DFT results

| Compound | Space group | System | Theory | Remark | Result | expt. |
|---|---|---|---|---|---|---|
| tetragonal ZrY2P3 | I4/mmm | - | PET-OMAD-S (machine-learned potential) | - | elastic constant C44 39.16 GPa; νH 0.237; polycrystalline longitudinal sound velocity 6.008 km/s; vt (polycrystal) 3.526 km/s; Debye temperature from elastic constants 426.0 K | - |
| InAlN2 | Pmn21 | -0.8% uniaxial strain along [010] | PBEsol on HSE06 bands with spin–orbit coupling | - | direction-averaged μe at room temperature 661.4 cm² V⁻¹ s⁻¹; electron mobility along the stress direction at room temperature 773.7 cm² V⁻¹ s⁻¹; average electron mobility perpendicular to the stress at room temperature 605.2 cm² V⁻¹ s⁻¹; hole mobility μh at room temperature (averaged over directions) 44.57 cm² V⁻¹ s⁻¹; μh along the stress axis at room temperature 11.30 cm² V⁻¹ s⁻¹; μp (⊥ stress, avg., 300 K) 61.20 cm² V⁻¹ s⁻¹ | - |
| tetragonal ZnAgBaAs2 | I-4m2 | - | DFT-HSE06 | - | density of states within about 0.2 eV of the Fermi energy 0.351 states/eV per atom | - |
| hexagonal CdZr2 | P63/mmc | on the lattice of Zr2In | DFT-PBEsol | doubtful | lowest Γ-point phonon frequency excluding acoustic modes (imaginary reported as negative) 31.89 cm-1 | - |
| half-Heusler PbPtZr | - | on the lattice of ZrPtSn | DFT-r2SCAN | - | mean NN distance 2.762 Å; ⟨dNN⟩ (Pb site, 4-fold coordination) 2.762 Å | - |
| tetragonal SnRh3 | I4/mmm | -3% biaxial strain in the (100) plane | DFT-HSE06 | - | density of states within about 0.2 eV of the Fermi energy 0.785 states/eV per atom; avg. Fermi velocity vF 3.322 10⁵ m/s; elastic strain energy 32.62 meV atom⁻¹; avg. in-plane stress (+ = tension) -12.32 GPa | - |
| tetragonal V3NbY4Si4 | I-42m | - | AM05 | - | magnetization M 0.00 μB/atom | - |
| wurtzite cadmium selenide | - | - | B1WC | - | calculated smallest direct gap 1.455 eV | band gap = 1.7 eV (hexagonal) |
| tetragonal AgPt2Zr | I4/mmm | - | BEEF-vdW | - | density of states within about 0.2 eV of the Fermi energy 0.378 states/eV per atom; avg. Fermi velocity vF 5.505 10⁵ m/s; ħω_p (directional average) 4.572 eV; ab-plane unscreened plasma frequency 4.216 eV; bare c-axis plasma frequency ωp,c 5.211 eV; orientationally averaged ρλ figure of merit 14.91 10⁻¹⁶ Ω m² | - |
| W2SiC | Imm2 | - | DFT-r2SCAN | - | cell parameter a 2.980 Å; length of lattice vector b 6.539 Å; lattice parameter c 5.244 Å; crystallographic density Dx 13.25 g/cm3; mean NN distance 2.275 Å | - |
| monoclinic Mg2Si2P3Sb | C2 | - | DFT-r2SCAN | - | heat of formation -0.39 eV/atom | - |
| orthorhombic Sn3Rh2Si | Fmm2 | - | DFT-r2SCAN | - | heat of formation -0.28 eV/atom | - |